Relaxed structures from a DFT study of the reaction O-H* + CoCp(CO)2 → O-Co(CO)2* + CpH (first ligand exchange) on hydroxylated monoclinic HfO2(-111), with 2.3 terminal OH and 2.3 bridging OH per nm²

They can include metastable forms and reference structures, such as a clean host or a free molecule. Learned potentials proposed many of the starting structures, and made any amorphous part.

A slab (C2CoH11Hf36O80, net moment 2 μB), relaxed in r2SCAN+rVV10 with the first 45 atoms held:
130
Lattice="11.8704 0 0 -4.9449 11.0328 0 0 0 27.5" pbc="T T F"
H 5.751 0.775 6.004
H 0.148 4.439 6
H 6.411 8.122 6.001
O 6.536 0.742 6.556
O 0.933 4.409 6.553
O 7.196 8.091 6.554
H 7.313 2.317 6.789
H 1.708 5.995 6.787
H -3.897 9.674 6.787
O 7.827 3.063 7.194
O 2.221 6.74 7.193
O -3.384 10.418 7.194
O 10.59 0.437 7.717
O 4.985 4.115 7.717
O -0.62 7.793 7.717
O 4.18 0.523 7.891
O -1.425 4.201 7.891
O 4.84 7.878 7.891
O 1.743 1.992 8.309
Hf 9.5 2.307 8.263
O 8.008 5.67 8.308
Hf 3.895 5.984 8.263
O 2.403 9.348 8.307
Hf -1.71 9.662 8.263
Hf 6.26 0.164 8.485
O 8.253 0.694 8.528
Hf 3.756 2.563 8.468
Hf 0.655 3.841 8.484
O 2.648 4.372 8.528
Hf -1.849 6.241 8.467
Hf 6.92 7.519 8.484
O -2.957 8.05 8.527
Hf 4.416 9.918 8.467
Hf 0.508 0.409 8.787
Hf 6.774 4.087 8.787
Hf 1.168 7.764 8.787
O 5.817 2.115 9.188
O 0.213 5.793 9.187
O 6.478 9.47 9.187
O -0.555 2.245 9.378
O 5.71 5.923 9.378
O 0.105 9.6 9.378
O 8.502 3.201 9.728
O 2.897 6.879 9.728
O -2.708 10.556 9.728
O 3.699 2.767 10.434
O -1.906 6.446 10.435
O 4.363 10.128 10.435
O 6.613 0.146 10.789
O 1.008 3.826 10.785
O 7.277 7.511 10.786
O 0.205 0.297 10.941
O 6.47 3.978 10.94
O 0.865 7.655 10.939
Hf 5.492 1.978 11.296
Hf -0.113 5.654 11.295
Hf 6.149 9.332 11.294
Hf -0.269 2.277 11.547
Hf 6.001 5.957 11.544
Hf 0.391 9.629 11.547
O 4.224 0.412 11.615
O -1.381 4.091 11.615
O 4.883 7.77 11.6
O 9.628 1.679 11.688
O 4.024 5.359 11.684
O -1.591 9.036 11.681
Hf -2.697 10.853 11.749
Hf 8.51 3.501 11.76
Hf 2.909 7.173 11.755
Hf 8.361 0.117 11.988
Hf 2.755 3.798 11.984
Hf -2.851 7.465 11.99
O 1.769 1.795 12.354
O 8.033 5.477 12.358
O 2.431 9.148 12.357
O 7.237 1.951 12.502
O 1.631 5.629 12.502
O -3.98 9.306 12.525
O 4.546 3.002 12.844
O -1.056 6.682 12.847
O 5.21 10.339 12.858
O -0.278 2.543 13.576
O 5.995 6.256 13.565
O 0.379 9.883 13.578
O 8.803 3.526 13.929
O 3.2 7.199 13.927
O -2.4 10.883 13.916
O 2.422 3.659 14.08
O -3.173 7.349 14.095
O 3.084 11.015 14.083
Hf 1.471 1.692 14.511
Hf 7.713 5.378 14.546
Hf 2.137 9.031 14.513
O 5.596 1.386 14.734
O -0.012 5.07 14.734
Hf 7.592 1.927 14.802
Hf 4.492 3.207 14.807
Hf 1.985 5.606 14.803
Hf -1.109 6.884 14.811
O 6.284 8.767 14.847
Hf -3.606 9.303 14.772
Hf 5.153 10.572 14.819
O 0.246 0.107 14.984
Hf -1.263 3.471 15.037
O 6.5 3.758 14.982
O 0.9 7.45 15.009
Hf -0.589 10.826 15.036
Hf 5.023 7.124 15.064
O 9.666 1.566 15.409
O 4.047 5.235 15.404
O -1.551 8.929 15.417
O 3.264 1.662 15.574
O -2.339 5.345 15.585
O 3.921 9.025 15.57
O 0.419 2.717 16.098
O 6.659 6.331 16.054
O 1.08 10.069 16.1
H 0.931 3.469 16.5
H 1.595 10.817 16.504
O 7.299 1.346 16.73
O 1.689 5.02 16.73
O -3.77 8.886 16.828
H -2.896 8.893 17.229
H 8.08 1.301 17.288
H 2.472 4.978 17.285
Co 6.916 7.442 17.547
C 5.523 8.352 18.265
O 4.728 8.973 18.803
C 7.647 6.905 19.116
O 8.039 6.546 20.127

A slab (C2CoH11Hf36O80), relaxed in r2SCAN+rVV10 with the first 45 atoms held:
130
Lattice="11.8704 0 0 -4.9449 11.0328 0 0 0 27.5" pbc="T T F"
H 5.751 0.775 6.004
H 0.148 4.439 6
H 6.411 8.122 6.001
O 6.536 0.742 6.556
O 0.933 4.409 6.553
O 7.196 8.091 6.554
H 7.313 2.317 6.789
H 1.708 5.995 6.787
H -3.897 9.674 6.787
O 7.827 3.063 7.194
O 2.221 6.74 7.193
O -3.384 10.418 7.194
O 10.59 0.437 7.717
O 4.985 4.115 7.717
O -0.62 7.793 7.717
O 4.18 0.523 7.891
O -1.425 4.201 7.891
O 4.84 7.878 7.891
O 1.743 1.992 8.309
Hf 9.5 2.307 8.263
O 8.008 5.67 8.308
Hf 3.895 5.984 8.263
O 2.403 9.348 8.307
Hf -1.71 9.662 8.263
Hf 6.26 0.164 8.485
O 8.253 0.694 8.528
Hf 3.756 2.563 8.468
Hf 0.655 3.841 8.484
O 2.648 4.372 8.528
Hf -1.849 6.241 8.467
Hf 6.92 7.519 8.484
O -2.957 8.05 8.527
Hf 4.416 9.918 8.467
Hf 0.508 0.409 8.787
Hf 6.774 4.087 8.787
Hf 1.168 7.764 8.787
O 5.817 2.116 9.188
O 0.213 5.793 9.187
O 6.478 9.47 9.187
O -0.556 2.245 9.378
O 5.71 5.923 9.378
O 0.104 9.6 9.378
O 8.502 3.201 9.728
O 2.897 6.879 9.728
O -2.708 10.556 9.728
O 3.698 2.767 10.436
O -1.908 6.442 10.435
O 4.36 10.113 10.433
O 6.614 0.157 10.786
O 1.005 3.824 10.789
O 7.273 7.5 10.787
O 0.205 0.299 10.938
O 6.472 3.974 10.94
O 0.863 7.653 10.938
Hf 5.485 1.979 11.296
Hf -0.114 5.656 11.296
Hf 6.156 9.328 11.296
Hf -0.27 2.273 11.549
Hf 5.995 5.953 11.549
Hf 0.395 9.632 11.546
O 4.223 0.416 11.614
O -1.381 4.09 11.622
O 4.887 7.767 11.626
O 9.618 1.681 11.673
Hf 8.514 3.5 11.748
O 4.018 5.36 11.676
O -1.584 9.037 11.68
Hf 2.903 7.179 11.759
Hf -2.698 10.85 11.756
Hf 8.364 0.105 11.977
Hf 2.753 3.799 11.987
Hf -2.85 7.474 11.988
O 1.765 1.794 12.36
O 8.034 5.471 12.359
O 2.428 9.153 12.351
O 7.232 1.952 12.526
O 1.629 5.63 12.502
O -3.971 9.304 12.502
O -1.059 6.683 12.847
O 5.22 10.364 12.843
O 4.552 3.012 12.85
O -0.299 2.512 13.585
O 5.979 6.195 13.582
O 0.381 9.905 13.566
O 8.798 3.519 13.914
O 3.193 7.2 13.928
O -2.416 10.881 13.932
O 2.418 3.659 14.081
O -3.187 7.332 14.086
O 3.102 11.015 14.066
Hf 1.468 1.677 14.517
Hf 7.73 5.358 14.518
Hf 2.106 9.057 14.546
Hf 7.584 1.921 14.744
O -0.018 5.058 14.735
O 6.253 8.743 14.727
O 5.597 1.41 14.755
Hf 4.485 3.218 14.815
Hf 1.979 5.604 14.804
Hf -1.116 6.884 14.811
Hf -3.62 9.281 14.811
Hf 5.153 10.558 14.809
O 0.232 0.094 15.019
Hf -1.265 3.465 15.041
O 6.518 3.761 15.038
Hf 4.998 7.146 15.034
O 0.893 7.433 14.997
Hf -0.585 10.816 15.053
O 9.617 1.579 15.444
O 4.053 5.244 15.413
O -1.555 8.914 15.402
O 3.259 1.679 15.573
O -2.349 5.332 15.576
O 3.93 9.018 15.577
O 1.093 10.057 16.028
O 0.409 2.712 16.103
O 6.68 6.394 16.1
H 0.924 3.463 16.503
H 7.193 7.144 16.503
O 7.33 1.225 16.745
O 1.687 5.013 16.731
O 7.955 8.699 16.736
H 8.14 1.291 17.262
H 2.472 4.972 17.284
H -3.142 8.667 17.306
Co 5.995 0.092 17.555
C -0.077 10.052 18.264
O -0.82 9.322 18.741
C 5.828 1.202 18.859
O 5.684 1.968 19.697

A slab (C2CoH11Hf36O80, net moment 2 μB), relaxed in r2SCAN+rVV10 with the first 45 atoms held:
130
Lattice="11.8704 0 0 -4.9449 11.0328 0 0 0 27.5" pbc="T T F"
H 5.751 0.775 6.004
H 0.148 4.439 6
H 6.411 8.122 6.001
O 6.536 0.742 6.556
O 0.933 4.409 6.553
O 7.196 8.091 6.554
H 7.313 2.317 6.789
H 1.708 5.995 6.787
H -3.897 9.674 6.787
O 7.827 3.063 7.194
O 2.221 6.74 7.193
O -3.384 10.418 7.194
O 10.59 0.437 7.717
O 4.985 4.115 7.717
O -0.62 7.793 7.717
O 4.18 0.523 7.891
O -1.425 4.201 7.891
O 4.84 7.878 7.891
O 1.743 1.992 8.309
Hf 9.5 2.307 8.263
O 8.008 5.67 8.308
Hf 3.895 5.984 8.263
O 2.403 9.348 8.307
Hf -1.71 9.662 8.263
Hf 6.26 0.164 8.485
O 8.253 0.694 8.528
Hf 3.756 2.563 8.468
Hf 0.655 3.841 8.484
O 2.648 4.372 8.528
Hf -1.849 6.241 8.467
Hf 6.92 7.519 8.484
O -2.957 8.05 8.527
Hf 4.416 9.918 8.467
Hf 0.508 0.409 8.787
Hf 6.774 4.087 8.787
Hf 1.168 7.764 8.787
O 5.817 2.116 9.188
O 0.213 5.793 9.187
O 6.478 9.47 9.187
O -0.556 2.245 9.378
O 5.71 5.923 9.378
O 0.104 9.6 9.378
O 8.502 3.201 9.728
O 2.897 6.879 9.728
O -2.708 10.556 9.728
O 3.702 2.772 10.436
O -1.906 6.445 10.433
O 4.359 10.123 10.435
O 6.617 0.155 10.786
O 1.008 3.823 10.79
O 7.273 7.504 10.785
O 0.204 0.299 10.939
O 6.471 3.974 10.941
O 0.865 7.655 10.939
Hf 5.489 1.977 11.294
Hf -0.113 5.655 11.296
Hf 6.152 9.331 11.295
Hf -0.269 2.274 11.547
Hf 5.996 5.955 11.547
Hf 0.396 9.634 11.544
O 4.223 0.414 11.6
O -1.381 4.09 11.614
O 4.884 7.769 11.615
O 9.619 1.681 11.68
Hf 8.513 3.498 11.749
O 4.022 5.357 11.688
O -1.581 9.037 11.684
Hf 2.905 7.179 11.76
Hf -2.696 10.851 11.755
Hf 8.359 0.11 11.99
Hf 2.755 3.795 11.988
Hf -2.85 7.475 11.984
O 1.771 1.793 12.357
O 8.035 5.472 12.353
O 2.428 9.155 12.358
O 7.23 1.951 12.524
O 1.632 5.629 12.501
O -3.974 9.306 12.502
O -1.059 6.68 12.844
O 5.209 10.36 12.847
O 4.549 2.984 12.858
O -0.281 2.528 13.577
O 5.987 6.221 13.576
O 0.39 9.933 13.566
O 8.81 3.527 13.916
O 3.198 7.204 13.929
O -2.405 10.876 13.927
O 2.424 3.66 14.083
O -3.183 7.337 14.08
O 3.093 11.026 14.095
Hf 1.477 1.676 14.513
Hf 7.736 5.37 14.51
Hf 2.107 9.056 14.547
O -0.01 5.064 14.733
O 6.254 8.747 14.734
O 5.623 1.412 14.846
Hf 7.604 1.947 14.771
Hf 4.492 3.217 14.819
Hf 1.987 5.605 14.802
Hf -1.113 6.885 14.807
Hf -3.619 9.284 14.803
Hf 5.157 10.561 14.81
O 0.24 0.095 15.008
Hf -1.25 3.471 15.036
O 6.511 3.785 14.983
Hf 5.002 7.149 15.036
O 0.895 7.435 14.982
Hf -0.582 10.802 15.065
O 9.659 1.574 15.416
O 4.06 5.243 15.409
O -1.558 8.912 15.405
O 3.261 1.67 15.57
O -2.341 5.339 15.573
O 3.927 9.022 15.585
O 0.419 2.714 16.1
O 6.684 6.395 16.098
O 1.055 10.009 16.055
H 0.935 3.462 16.503
H 7.196 7.147 16.5
O 1.694 5.022 16.73
O 7.954 8.698 16.73
O 7.439 1.531 16.826
H 8.313 1.539 17.229
H 2.475 4.977 17.287
H -3.133 8.656 17.285
Co 6.256 0.085 17.55
C 4.861 0.99 18.269
O 4.063 1.608 18.805
C 2.053 10.595 19.119
O 2.458 10.254 20.131

A slab (C2CoH11Hf36O80), relaxed in r2SCAN+rVV10 with the first 45 atoms held:
130
Lattice="11.8704 0 0 -4.9449 11.0328 0 0 0 27.5" pbc="T T F"
H 5.751 0.775 6.004
H 0.148 4.439 6
H 6.411 8.122 6.001
O 6.536 0.742 6.556
O 0.933 4.409 6.553
O 7.196 8.091 6.554
H 7.313 2.317 6.789
H 1.708 5.995 6.787
H -3.897 9.674 6.787
O 7.827 3.063 7.194
O 2.221 6.74 7.193
O -3.384 10.418 7.194
O 10.59 0.437 7.717
O 4.985 4.115 7.717
O -0.62 7.793 7.717
O 4.18 0.523 7.891
O -1.425 4.201 7.891
O 4.84 7.878 7.891
O 1.743 1.992 8.309
Hf 9.5 2.307 8.263
O 8.008 5.67 8.308
Hf 3.895 5.984 8.263
O 2.403 9.348 8.307
Hf -1.71 9.662 8.263
Hf 6.26 0.164 8.485
O 8.253 0.694 8.528
Hf 3.756 2.563 8.468
Hf 0.655 3.841 8.484
O 2.648 4.372 8.528
Hf -1.849 6.241 8.467
Hf 6.92 7.519 8.484
O -2.957 8.05 8.527
Hf 4.416 9.918 8.467
Hf 0.508 0.409 8.787
Hf 6.774 4.087 8.787
Hf 1.168 7.764 8.787
O 5.817 2.116 9.188
O 0.213 5.793 9.187
O 6.478 9.47 9.187
O -0.556 2.245 9.378
O 5.71 5.923 9.378
O 0.104 9.6 9.378
O 8.502 3.201 9.728
O 2.897 6.879 9.728
O -2.708 10.556 9.728
O 3.697 2.765 10.435
O -1.908 6.442 10.436
O 4.357 10.119 10.434
O 6.611 0.145 10.785
O 1.008 3.823 10.788
O 7.275 7.498 10.789
O 0.206 0.299 10.939
O 6.472 3.98 10.938
O 0.867 7.656 10.938
Hf 5.49 1.978 11.295
Hf -0.118 5.656 11.3
Hf 6.154 9.33 11.295
Hf -0.267 2.274 11.545
Hf 5.999 5.957 11.547
Hf 0.392 9.631 11.548
O 4.226 0.415 11.629
O -1.379 4.087 11.621
O 4.884 7.77 11.619
O 9.625 1.679 11.672
O 4.02 5.362 11.676
O -1.582 9.036 11.678
Hf 8.512 3.495 11.751
Hf 2.906 7.173 11.752
Hf -2.7 10.845 11.755
Hf 8.361 0.119 11.982
Hf 2.754 3.799 11.983
Hf -2.841 7.472 11.999
O 1.773 1.791 12.36
O 8.034 5.472 12.366
O 2.425 9.15 12.363
O 7.234 1.949 12.497
O 1.633 5.63 12.504
O -3.973 9.301 12.495
O 4.553 3.019 12.844
O 5.209 10.363 12.848
O -1.051 6.675 12.851
O -0.281 2.515 13.578
O 5.984 6.221 13.58
O 0.367 9.883 13.584
O 8.801 3.504 13.91
O 3.197 7.203 13.926
O -2.404 10.876 13.934
O 2.425 3.663 14.081
O -3.145 7.339 14.099
O 3.081 11.018 14.082
Hf 1.471 1.677 14.513
Hf 7.735 5.359 14.513
Hf 2.121 9.036 14.514
O 5.601 1.415 14.716
O -0.007 5.05 14.733
O 6.241 8.755 14.745
Hf 7.595 1.934 14.799
Hf 4.493 3.234 14.806
Hf 1.992 5.603 14.806
Hf -1.098 6.819 14.843
Hf -3.652 9.285 14.829
Hf 5.14 10.569 14.811
O 0.232 0.098 15.024
Hf -1.265 3.438 15.042
O 6.509 3.783 15.005
Hf 5.006 7.146 15.045
O 0.899 7.442 15.007
Hf -0.581 10.881 15.026
O 9.657 1.564 15.416
O 4.06 5.252 15.41
O -1.514 8.979 15.476
O 3.273 1.685 15.569
O -2.345 5.272 15.563
O 3.913 9.023 15.574
O 0.424 2.707 16.098
O 6.704 6.417 16.093
O 1.076 10.097 16.09
H 0.934 3.461 16.501
H 7.243 7.172 16.469
H 1.597 10.836 16.505
O 7.287 1.351 16.723
O 1.684 5.009 16.722
O -3.696 8.608 16.674
Co -1.97 8.197 17.165
H 8.05 1.327 17.304
H 2.431 5.011 17.325
C -0.346 7.968 17.732
O 0.679 7.827 18.224
C -2.568 7.224 18.453
O 8.882 6.526 19.254

A slab (C2CoH11Hf36O80, net moment 2 μB), relaxed in r2SCAN+rVV10 with the first 45 atoms held:
130
Lattice="11.8704 0 0 -4.9449 11.0328 0 0 0 27.5" pbc="T T F"
H 5.751 0.775 6.004
H 0.148 4.439 6
H 6.411 8.122 6.001
O 6.536 0.742 6.556
O 0.933 4.409 6.553
O 7.196 8.091 6.554
H 7.313 2.317 6.789
H 1.708 5.995 6.787
H -3.897 9.674 6.787
O 7.827 3.063 7.194
O 2.221 6.74 7.193
O -3.384 10.418 7.194
O 10.59 0.437 7.717
O 4.985 4.115 7.717
O -0.62 7.793 7.717
O 4.18 0.523 7.891
O -1.425 4.201 7.891
O 4.84 7.878 7.891
O 1.743 1.992 8.309
Hf 9.5 2.307 8.263
O 8.008 5.67 8.308
Hf 3.895 5.984 8.263
O 2.403 9.348 8.307
Hf -1.71 9.662 8.263
Hf 6.26 0.164 8.485
O 8.253 0.694 8.528
Hf 3.756 2.563 8.468
Hf 0.655 3.841 8.484
O 2.648 4.372 8.528
Hf -1.849 6.241 8.467
Hf 6.92 7.519 8.484
O -2.957 8.05 8.527
Hf 4.416 9.918 8.467
Hf 0.508 0.409 8.787
Hf 6.774 4.087 8.787
Hf 1.168 7.764 8.787
O 5.817 2.116 9.188
O 0.213 5.793 9.187
O 6.478 9.47 9.187
O -0.556 2.245 9.378
O 5.71 5.923 9.378
O 0.104 9.6 9.378
O 8.502 3.201 9.728
O 2.897 6.879 9.728
O -2.708 10.556 9.728
O 3.697 2.764 10.436
O -1.906 6.446 10.436
O 4.356 10.12 10.433
O 6.611 0.147 10.785
O 1.009 3.822 10.788
O 7.274 7.497 10.787
O 0.206 0.301 10.937
O 6.473 3.979 10.939
O 0.866 7.655 10.939
Hf 5.49 1.977 11.296
Hf -0.115 5.654 11.296
Hf 6.152 9.331 11.295
Hf -0.267 2.274 11.547
Hf 5.998 5.955 11.547
Hf 0.394 9.631 11.548
O 4.226 0.414 11.629
O -1.379 4.089 11.618
O 4.885 7.768 11.62
O 9.625 1.682 11.674
O 4.02 5.36 11.675
O -1.58 9.035 11.682
Hf 8.513 3.496 11.75
Hf 2.906 7.172 11.751
Hf -2.699 10.845 11.756
Hf 8.36 0.12 11.981
Hf 2.756 3.797 11.986
Hf -2.847 7.475 11.995
O 1.774 1.788 12.364
O 8.038 5.473 12.362
O 2.43 9.148 12.36
O 7.236 1.951 12.499
O 1.632 5.628 12.503
O -3.974 9.304 12.486
O 4.555 3.017 12.845
O -1.052 6.676 12.85
O 5.207 10.369 12.841
O -0.277 2.53 13.579
O 5.985 6.209 13.581
O 0.384 9.893 13.579
O 8.803 3.515 13.915
O 3.201 7.2 13.923
O -2.409 10.868 13.946
O 2.429 3.659 14.083
O -3.165 7.341 14.099
O 3.083 11.017 14.082
Hf 1.471 1.677 14.516
Hf 7.74 5.358 14.509
Hf 2.126 9.034 14.514
O 5.6 1.403 14.719
O -0.001 5.057 14.745
O 6.234 8.749 14.71
Hf 7.596 1.933 14.801
Hf 4.496 3.224 14.808
Hf 1.993 5.599 14.811
Hf -1.096 6.853 14.821
Hf -3.664 9.283 14.832
Hf 5.138 10.572 14.805
O 0.222 0.102 15.001
Hf -1.259 3.453 15.043
O 6.511 3.779 15.009
Hf 5.003 7.145 15.036
O 0.912 7.439 15.011
Hf -0.582 10.859 15.032
O 9.658 1.568 15.409
O 4.066 5.248 15.408
O -1.471 8.914 15.401
O 3.273 1.676 15.572
O -2.342 5.306 15.561
O 3.918 9.02 15.576
O 0.423 2.707 16.101
O 6.699 6.415 16.099
O 1.082 10.083 16.096
H 0.934 3.455 16.508
H 7.221 7.15 16.506
H 1.599 10.829 16.506
O 7.289 1.344 16.723
O 1.708 5.003 16.729
O -3.763 8.741 16.714
H 8.053 1.319 17.305
H 2.477 4.972 17.304
Co -2.049 8.55 17.332
C -1.32 6.991 17.906
C -1.015 9.609 18.378
O -0.958 6.059 18.464
O -0.383 10.236 19.094
